Calculated properties

monoclinic GaAlO<sub>3</sub> (space group Cm) by r²SCAN => mean distance from the O site to its first shell of neighbours 1.841 Å
monoclinic Ba<sub>3</sub>SrCaO<sub>5</sub> (space group Cm) by r²SCAN (remark: doubtful) => hole mass (harmonic mean over directions) 1.014 m_e
tetragonal K<sub>3</sub>VO<sub>4</sub> (space group I-42m), biaxially strained by +1% in the (001) plane by mBJ => calculated smallest direct gap 4.822 eV
tetragonal Cs<sub>2</sub>Na<sub>2</sub>Mg<sub>4</sub>As<sub>3</sub>P (space group I4mm) by r²SCAN => formation energy -0.77 eV/atom
Al6AsSb5 (space group Pmm2) by PET-MAD-S 1.6 (machine-learned potential) => lowest optical phonon at the zone centre (negative if imaginary) 47.44 cm⁻¹, mean lattice thermal conductivity at 300 K 28.12 W/(m K), mean lattice thermal conductivity at 300 K with a single isotope of each element 28.69 W/(m K)
tetragonal CaZn<sub>4</sub>O<sub>5</sub> (space group I4/mmm) by HSE06+BSE => refractive index at 589 nm with excitons 2.186
orthorhombic In<sub>3</sub>Ga<sub>2</sub>P<sub>4</sub>As (space group Imm2), biaxially strained by -1% in the (001) plane by r²SCAN => energy relative to the unstrained cell 1.640 meV/atom, mean in-plane stress, positive in tension -1.109 GPa
tetragonal MgK<sub>2</sub>ZnH<sub>4</sub>F<sub>2</sub> (space group I4/mmm) by RPA@r2SCAN => formation energy -1.21 eV/atom
rhombohedral La<sub>2</sub>CoNiSe<sub>6</sub> (space group R-3) by GGA-PBEsol => formation energy -1.07 eV/atom
SrAg2Se2 (space group P-3m1) by GGA-PBEsol => formation energy -0.86 eV/atom
BaB2HfO6 (space group R-3c) by AM05 => mean electron effective mass 1.08 m_e
trigonal TaV<sub>2</sub>S<sub>5</sub>Se (space group P3m1) by rVV10 (remark: without LO-TO splitting) => highest zone-center phonon frequency 384 cm-1
orthorhombic Ca<sub>2</sub>SeF<sub>2</sub> (space group Fmmm) by HSE => calculated band gap 3.64 eV
Ba4P2O (space group Cmce), +1% biaxial strain in the (001) plane, other dimensions held by r2SCAN+SOC => energy relative to the unstrained cell 1.818 meV/atom, mean in-plane stress, positive in tension 0.894 GPa
alpha-MgCl<sub>2</sub>, +5.4% [1-100]/[11-20] shear strain by PBEsol+D3 (remark: without LO-TO splitting) => highest zone-center phonon frequency 363 cm-1
trigonal LiScTe<sub>2</sub> (space group P-3m1) by r²SCAN => formation energy -1.41 eV/atom